## low-density a-InGaZnO4 (ρ = 4.75 g/cm³), In atom (neighbours O at 2.17, 2.18, 2.20 and 2.30 Å; nearest metal Zn at 3.07 Å; 5.39 Å from the defect) with the most spin in its sphere at an O vacancy (charge +1; the missing O was bonded to 1 In, 1 Ga and 2 Zn; nearest metals Ga at 2.0 Å, In at 2.1 Å, Zn at 2.7 Å, Zn at 2.8 Å and In at 3.3 Å)
r²SCAN results
remark: not checked against measurements; a learned potential made the glass; this method's Ga and In couplings were 30 to 70% too small in two measured radicals; the isotropic part lacks core polarization; this form is never the stable one in HSE06
isotropic part of the ¹¹⁵In hyperfine tensor: 3577 MHz
principal ¹¹⁵In hyperfine coupling constant of least magnitude: 3523 MHz
principal value of A(¹¹⁵In) with the second-largest magnitude: 3525 MHz
¹¹⁵In hyperfine interaction along the principal axis of strongest coupling: 3682 MHz

## a-In-Zn-O (cation ratio In:Zn = 1:5), In atom (neighbours O at 2.13, 2.14, 2.15 and 2.20 Å; nearest metal Zn at 2.98 Å; 2.73 Å from the defect) with the most spin in its sphere at an O vacancy holding one H (charge 0; as H on metal; the missing O was bonded to 1 In and 3 Zn; nearest metals Zn at 1.9 Å, Zn at 2.2 Å, Zn at 2.2 Å, In at 2.7 Å and Zn at 3.1 Å)
LAK on r²SCAN geometries results
remark: not checked against measurements; a learned potential made the glass; it may ionize in a larger cell; the isotropic part lacks core polarization; this form is never the stable one in HSE06
isotropic part of the ¹¹⁵In hyperfine tensor: 2380 MHz
principal ¹¹⁵In hyperfine coupling constant of least magnitude: 2307 MHz
principal value of A(¹¹⁵In) with the second-largest magnitude: 2310 MHz
¹¹⁵In hyperfine interaction along the principal axis of strongest coupling: 2524 MHz

## amorphous InGaZnO_x (In/Ga/Zn molar ratio 10/1/1), In atom (neighbours O at 2.08, 2.15, 2.22, 2.24 and 2.62 Å; nearest metal In at 3.13 Å; 3.65 Å from the defect) with the most spin in its sphere at an O vacancy (charge +1; the missing O was bonded to 3 In; nearest metals In at 2.2 Å, In at 2.3 Å, In at 2.8 Å, Zn at 3.6 Å and In at 3.7 Å)
HSE06 on r²SCAN geometries results
remark: not checked against measurements; a learned potential made the glass; it may ionize in a larger cell; this method's Ga and In couplings were 30 to 70% too small in two measured radicals; the isotropic part lacks core polarization; this form is never the stable one in HSE06
isotropic part of the ¹¹⁵In hyperfine tensor: 3116 MHz
principal ¹¹⁵In hyperfine coupling constant of least magnitude: 3054 MHz
principal value of A(¹¹⁵In) with the second-largest magnitude: 3057 MHz
¹¹⁵In hyperfine interaction along the principal axis of strongest coupling: 3236 MHz